Crystal & Space group & Functional & Remark & ΔE$_{mix}$ vs. P$\bar{1}$ Sc$_3$AuO$_6$ and P$\bar{1}$ In$_3$AuO$_6$ [meV per atom] \\
\hline
ScIn2AuO6 & P-1 & DFT-LDA & doubtful: it includes the strain energy of another functional's geometry & 31.47 \\